DFT results

[HSE06] ThCr2Si2-type As2BaRh2: formation enthalpy = -1.0 eV per atom